the aqueous equilibrium [Cu(H2O)6]²⁺ + C7H4O3²⁻ ⇌ [Cu(C7H4O3)(H2O)4] + 2 H2O, ligand, in any protonation state: salicylate by PBE0-D3(BJ)/SMD//B3LYP-D4 with 12 explicit outer waters (remark: the same calculation in ωB97M-V/SMD missed its lab check; the method's mean absolute error on like measurements is 2.2 log units) => log10 of the association constant at 25 °C 14.8
F on O's site in amorphous InGaZnO4 (cooled at 3 K/ps), at an O site originally bonded to Zn at 1.97 Å, In at 2.10 Å, In at 2.27 Å, In at 2.45 Å, Fermi level at the conduction band minimum, against ½F2 and ½O2 by hybrid DFT (HSE06) (remark: a learned potential made the glass; not checked against measurements; one site in one model) => formation energy in charge state +1 -1.29 eV
amorphous InGaZnO_x (In/Ga/Zn molar ratio 10/1/1), O atom (neighbours In at 2.09 Å (which has 5 O), In at 2.10 Å (5 O), In at 2.21 Å (6 O); 2.7 Å from the defect) at an O vacancy holding one H (charge +1; as H on metal; the missing O was bonded to 3 In and 1 Zn; nearest metals In at 2.1 Å, In at 2.2 Å, Zn at 2.4 Å, In at 2.8 Å and In at 3.4 Å) by DFT (r2SCAN) (remark: not checked against measurements; a learned potential made the glass; without the cell's charged background, about 0.2 eV higher per unit of positive charge; with the core hole its sign may differ) => O 1s binding energy shift in the initial-state approximation, relative to the O mean in the pristine film -0.06 eV, O 1s binding energy shift in the initial-state approximation, relative to the same atom without the defect 0.38 eV
diamond cubic Si (Fd-3m), B on Si's site next to interstitial Fe, charge +1, spin 2, about Cs symmetry, nucleus: Si with 4 Si at 2.37 to 2.45 Å and 1 Fe at 2.49 Å, 2.49 Å from the atom with the most spin by r2SCAN on HSE06 geometries (remark: the isotropic part lacks core polarization) => isotropic hyperfine interaction with the ²⁹Si nucleus -8.91 MHz, ²⁹Si dipolar hyperfine coupling T (A∥ = a_iso + 2T) -1.29 MHz
tetragonal ScAu2 (I4/mmm), structure optimized with r2SCAN by LAK => G/A (ballistic) across (001) 0.430 ×10¹⁵ S/m², G/A (ballistic) across (100) 0.447 ×10¹⁵ S/m², G/A (ballistic) across (110) 0.487 ×10¹⁵ S/m², G/A (ballistic) across (101) 0.461 ×10¹⁵ S/m², G/A (ballistic) across (111) 0.480 ×10¹⁵ S/m²
clean Mo(110) surface, reaction MoCl5 → MoCl4* + Cl* at a full inhibitor layer of acetone (bound by acetone → C3H5O* + ½ H2; 4.6 per nm²), in-plane cell area 1.54 nm² by optB88-vdW//r2SCAN+rVV10 (remark: not checked against measurements; from a constrained structure, not a true saddle; the adsorbed precursor is ionized, so this holds only at about one per cell; the inhibitors move aside, over an unknown barrier) => activation energy from the adsorbed state 0.46 eV
gaseous Rh(NH2), name: amidorhodium by binary-encounter-Bethe (BEB) theory on Hartree-Fock orbitals with an ωB97M-V threshold (remark: not checked against measurements; Hartree-Fock's electronic state may differ from DFT's) => total electron impact ionisation cross-section at 50 eV 8.85 Å², total electron impact ionisation cross-section at 70 eV 9.25 Å², total electron impact ionisation cross-section at 100 eV 9.05 Å², total electron impact ionisation cross-section at 200 eV 7.37 Å², total electron impact ionisation cross-section at 500 eV 4.45 Å², total electron impact ionisation cross-section at 1000 eV 2.73 Å²
Hf0.5Zr0.5O2 (polar orthorhombic, No. 29) doped with Ta on 3.12% of cation sites and N on 1.56% of anion sites, zero external stress, one Zr16Hf15TaO63N SQS supercell, one domain, index 1 for the long axis and 3 for the polar axis, pointing along P relative to fluorite by hybrid DFT (HSE06) (remark: not checked against measurements) => elastic stiffness coefficient c11 (Voigt notation) 364 GPa, elastic stiffness coefficient c22 (Voigt notation) 415 GPa, elastic stiffness coefficient c33 (Voigt notation) 410 GPa, elastic stiffness coefficient c23 (Voigt notation) 133 GPa, elastic stiffness coefficient c13 (Voigt notation) 103 GPa, elastic stiffness coefficient c12 (Voigt notation) 137 GPa
solid Ti(C7H10FSi)Cl3 (C7H10FSi has SMILES C[Si](C)(F)[c-]1cccc1), molecular solid, P-1, 4 f.u. per primitive cell by r2SCAN-D4//rev-vdW-DF2 (remark: the same calculation in rev-vdW-DF2 missed its lab check on differences between like compounds) => magnitude of the static lattice energy (vibrations neglected) 95.7 kJ mol⁻¹, estimated sublimation enthalpy ΔH_sub at 298 K (static ΔE_sub − 2RT) 90.8 kJ mol⁻¹, DFT-D4 dispersion term in the electronic sublimation energy 52.8 kJ mol⁻¹
surface reaction SiI3CH2CHCH2_ads → SiI2CH2CHCH2_ads + I_ads on CoSi(100), Co/Si termination by harmonic transition-state theory on rev-vdW-DF2 (remark: this method missed its lab check on barriers) => log₁₀ of the forward rate constant kf (s⁻¹) at 200 °C 10.6, log₁₀ of the forward rate constant kf (s⁻¹) at 300 °C 10.9, log₁₀ of the forward rate constant kf (s⁻¹) at 400 °C 11.2, log10 of the reaction probability per incident gas molecule at 300 °C 0.0
low quartz (silica), N at an interstitial site, charge 0, spin 1/2, about C1 symmetry, nucleus: O with 1 N at 1.31 Å, part of the defect and with the most spin by hybrid DFT (HSE06) => atomic p spin population ρp (PAW sphere) 0.481 electrons
amorphous HfO2 with 6.7×10¹⁴ OH/cm², reaction [C2H5O]* + MoCl5 → Cl* + [C2H5O]MoCl4 at a full inhibitor layer of ethanol (bound by EtOH + OH* → C2H5O* + H2O; 5.9 per nm²), at a gas pressure of 10 Pa, in a 1.19 nm² simulation cell by transition-state theory on HSE06-D3(BJ)//r2SCAN+rVV10 (remark: not checked against measurements; an unconfirmed saddle; its electronic state is in doubt; one patch of a glass that a learned potential made; with estimated vibrations) => log10 of the surface reaction rate constant relative to the adsorbed state, k in s⁻¹, T = 400 °C 2.6